With DFT (r2SCAN), we obtain for C on N's site with added H near the interface of Al2O3 on GaN(0001) (1.5 Å deep in GaN, interface 1, Ga-face (0001) GaN/Al2O3) (remark: one site in one model; a metastable level in HSE06; includes a wider rearrangement of the stack; its depth differs with its charge; the same calculation in HSE06 missed its lab check) an ε(+3/+2) − E_VBM, GaN of 0.46 eV.